DFT results

Calculations on Y2HfN3 in P-3m1 with r2SCAN meta-GGA yield an elongation of the equilibrium crystal shape of 1.01, a flatness of the Wulff polyhedron of 1, a relative area of the most exposed facet family in the Wulff construction of 100 %, an area-weighted mean surface energy from the Wulff construction of 1.31 J/m², an E_f of a 5 nm nanoparticle of -1.808 eV atom⁻¹ and a sphericity of the Wulff shape of 0.81. Calculations on Hg₂NiO₆Te in R3̄, #148 with r²SCAN+U+rVV10 yield a shear elastic modulus of 66 GPa and a Young's modulus of elasticity of 175 GPa.